First-principles data

ordered Hf0.5Ti0.5GeO4 (C2/m)
functional: WC
calculated lowest direct bandgap: 1.436 eV